Simulation summary

Formula & Symmetry & System & Method & Result \\
\hline
rhombohedral InGaO$_{3}$ & R3c & - & PBE & ρ$_{calc}$ 6.705 g/cm³; average nearest-neighbor distance 2.001 Å; lattice parameter along the a axis 5.330 Å; c lattice constant 14.04 Å; mean nearest-neighbour (NN) distance of gallium for a coordination number of 6 2.057 Å \\
TaW & - & (100) slab, ca. 10 Å thick & PBEsol & electron work function 4.1 eV \\